Simulation summary

With HSE06, we obtain for Al4Se3STe2 (Cm) a me* of 0.40 m_e. Calculations on LiLuTe2 (R-3m) with mBEEF yield a me* of 0.41 m_e. With PBEsol, we obtain for monoclinic K2CdCl4 (C2/m, #12) a me* of 0.42 m_e. With r2SCAN+rVV10, we obtain for a two-dimensional crystal of monoclinic HfZrS2Se2 (C2/m, #12) (1L) a me* of 0.50 m_e. Calculations on Si3GeS4 (Cm) with HISS yield a me* of 0.30 m_e. With r2SCAN, we obtain for monoclinic TiGeN2O (Cc, #9) a me* of 2.15 m_e. Calculations on trigonal Ba3SrNb2O9 (P-3m1, #164) with r2SCAN (remark: doubtful: the result may have an error that comes from the set-up or the analysis) yield a me* of 0.93 m_e. With r2SCAN, we obtain for rhombohedral Ba6MoWO12 (R-3, #148) a me* of 1.62 m_e. With LDA (VWN), we obtain for tetragonal BaSrSO (I-4m2, #119) a me* of 0.47 m_e. Calculations on La3AuS6 (P-1) with HISS+SOC yield a me* of 1.05 m_e. With r2SCAN, we obtain for orthorhombic Cd4MgHgZn2Te8 (Imm2, #44) a me* of 0.09 m_e. With r2SCAN, we obtain for NaLiS2 (I-4m2) a me* of 0.58 m_e. Calculations on InGa2Al3Sb4P2 (P1) with PBEsol yield a me* of 0.08 m_e. With PBEsol+D3(BJ), we obtain for monoclinic Rb2CaZn2Se4 (C2/m, #12) a me* of 0.20 m_e. Calculations on orthorhombic Li3ClI2 (Imm2, #44) with PBEsol yield a me* of 0.39 m_e. Calculations on tetragonal Ba4Na4SeS3F4 (I4mm, #107) with PBEsol yield a me* of 0.36 m_e.